formula, space group, method, result
LiTl3Ga2I6, C2/m, r2SCAN+rVV10, field gradient Vzz (Li) 0.025 ×10²¹ V/m²; field gradient's asymmetry (Li) 0.19; quadrupole coupling size (Li) 0.024 MHz; highest NQR line (Li) 0.012 MHz; field gradient Vzz (Ga) 0.45 ×10²¹ V/m²; field gradient's asymmetry (Ga) 0.50
MnLiAs, P4/nmm, DFT (r2SCAN), field gradient Vzz (Li) -0.023 ×10²¹ V/m²; field gradient's asymmetry (Li) 0.00; quadrupole coupling size (Li) 0.022 MHz; highest NQR line (Li) 0.011 MHz; field gradient Vzz (Mn) 1.76 ×10²¹ V/m²; field gradient's asymmetry (Mn) 0.00
NiRh2B2, C2/c, DFT (r2SCAN), field gradient Vzz (Ni) -1.76 ×10²¹ V/m²; field gradient's asymmetry (Ni) 0.51; quadrupole coupling size (Ni) 6.90 MHz; highest NQR line (Ni) 3.60 MHz; field gradient Vzz (Rh) 1.30 ×10²¹ V/m²; field gradient's asymmetry (Rh) 0.74
C16H22N2O20P4Zn3, P-1, r2SCAN+rVV10, field gradient Vzz (N) 1.63 ×10²¹ V/m²; field gradient's asymmetry (N) 0.08; quadrupole coupling size (N) 0.806 MHz; highest NQR line (N) 0.622 MHz
C34H24F6MnN4O8, P-1, r2SCAN+rVV10, field gradient Vzz (Mn) -2.57 ×10²¹ V/m²; field gradient's asymmetry (Mn) 0.63; quadrupole coupling size (Mn) 20.5 MHz; highest NQR line (Mn) 5.77 MHz
CoTlCs2F6, Immm, r2SCAN+U, field gradient Vzz (Cs) 0.73 ×10²¹ V/m²; field gradient's asymmetry (Cs) 0.96; quadrupole coupling size (Cs) 0.061 MHz; highest NQR line (Cs) 0.012 MHz; field gradient Vzz (Tl) -1.87 ×10²¹ V/m²; field gradient's asymmetry (Tl) 0.50
Zr2Pt2Zn, P4/mbm, DFT (r2SCAN), field gradient Vzz (Zr) 6.79 ×10²¹ V/m²; field gradient's asymmetry (Zr) 0.80; quadrupole coupling size (Zr) 28.9 MHz; highest NQR line (Zr) 7.90 MHz; field gradient Vzz (Zn) 4.02 ×10²¹ V/m²; field gradient's asymmetry (Zn) 0.00
Ba2YFeO5, Cmc21, r2SCAN+U, field gradient Vzz (Y) 8.11 ×10²¹ V/m²; field gradient's asymmetry (Y) 0.56; field gradient Vzz (Fe) 5.95 ×10²¹ V/m²; field gradient's asymmetry (Fe) 0.39
SnCs2Po3, C2/m, r2SCAN+rVV10, field gradient Vzz (Sn) -10.3 ×10²¹ V/m²; field gradient's asymmetry (Sn) 0.69
Mg5In4, I4/mmm, DFT (r2SCAN), field gradient Vzz (In) -2.90 ×10²¹ V/m²; field gradient's asymmetry (In) 0.76; quadrupole coupling size (In) 54.1 MHz; highest NQR line (In) 8.58 MHz
FeMnSrAs2, I-4m2, DFT (r2SCAN), field gradient Vzz (Sr) 2.40 ×10²¹ V/m²; field gradient's asymmetry (Sr) 0.20; quadrupole coupling size (Sr) 17.7 MHz; highest NQR line (Sr) 2.94 MHz; field gradient Vzz (Mn) 3.47 ×10²¹ V/m²; field gradient's asymmetry (Mn) 0.10
AlZnAg5, Cmcm, DFT (r2SCAN), field gradient Vzz (Zn) -5.40 ×10²¹ V/m²; field gradient's asymmetry (Zn) 0.40; quadrupole coupling size (Zn) 15.9 MHz; highest NQR line (Zn) 4.64 MHz; field gradient Vzz (Al) 2.59 ×10²¹ V/m²; field gradient's asymmetry (Al) 0.32
La3As2O7Cl, P42/mnm, DFT (r2SCAN), field gradient Vzz (As) -28.1 ×10²¹ V/m²; field gradient's asymmetry (As) 0.13; quadrupole coupling size (As) 212 MHz; highest NQR line (As) 106 MHz; field gradient Vzz (Cl) 1.71 ×10²¹ V/m²; field gradient's asymmetry (Cl) 0.32
Sr2Pd3Zn4Al, P-4m2, DFT (r2SCAN), field gradient Vzz (Sr) 2.13 ×10²¹ V/m²; field gradient's asymmetry (Sr) 0.01; quadrupole coupling size (Sr) 15.7 MHz; highest NQR line (Sr) 2.62 MHz; field gradient Vzz (Al) -0.90 ×10²¹ V/m²; field gradient's asymmetry (Al) 0.00
Sn13Co4Sm3, Pm-3n, DFT (r2SCAN), field gradient Vzz (Co) 1.23 ×10²¹ V/m²; field gradient's asymmetry (Co) 0.00; quadrupole coupling size (Co) 12.5 MHz; highest NQR line (Co) 2.67 MHz
Sn2Sr4N, I41/amd, DFT (r2SCAN), field gradient Vzz (Sn) -25.3 ×10²¹ V/m²; field gradient's asymmetry (Sn) 0.03; field gradient Vzz (N) -0.27 ×10²¹ V/m²; field gradient's asymmetry (N) 0.00; quadrupole coupling size (N) 0.135 MHz; highest NQR line (N) 0.101 MHz
PaTl5S5, C2/m, r2SCAN+rVV10, field gradient Vzz (Pa) 36.1 ×10²¹ V/m²; field gradient's asymmetry (Pa) 0.23
PaRuZn2, P21/m, DFT (r2SCAN), field gradient Vzz (Ru) 26.7 ×10²¹ V/m²; field gradient's asymmetry (Ru) 0.22; quadrupole coupling size (Ru) 297 MHz; highest NQR line (Ru) 88.2 MHz; field gradient Vzz (Zn) 2.44 ×10²¹ V/m²; field gradient's asymmetry (Zn) 0.71
Sr8BiSb5, I-4, r2SCAN+rVV10, field gradient Vzz (Bi) 10.8 ×10²¹ V/m²; field gradient's asymmetry (Bi) 0.00; quadrupole coupling size (Bi) 111 MHz; highest NQR line (Bi) 18.4 MHz
Ca3N2, Ia-3, DFT (r2SCAN), field gradient Vzz (Ca) -3.72 ×10²¹ V/m²; field gradient's asymmetry (Ca) 0.80; quadrupole coupling size (Ca) 3.67 MHz; highest NQR line (Ca) 0.732 MHz
C14H18Fe, P-1, r2SCAN+rVV10, field gradient Vzz (Fe) 4.86 ×10²¹ V/m²; field gradient's asymmetry (Fe) 0.45
URhAl, P-62m, DFT (r2SCAN), field gradient Vzz (Al) -1.36 ×10²¹ V/m²; field gradient's asymmetry (Al) 0.72; quadrupole coupling size (Al) 4.81 MHz; highest NQR line (Al) 1.33 MHz
Au4PdBa8, R-3m, DFT (r2SCAN), field gradient Vzz (Pd) -0.89 ×10²¹ V/m²; field gradient's asymmetry (Pd) 0.00; quadrupole coupling size (Pd) 14.3 MHz; highest NQR line (Pd) 4.28 MHz
Sr2ScAlO5, Ima2, DFT (r2SCAN), field gradient Vzz (Sr) 6.30 ×10²¹ V/m²; field gradient's asymmetry (Sr) 0.91; quadrupole coupling size (Sr) 46.4 MHz; highest NQR line (Sr) 7.19 MHz; field gradient Vzz (Sc) 6.41 ×10²¹ V/m²; field gradient's asymmetry (Sc) 0.34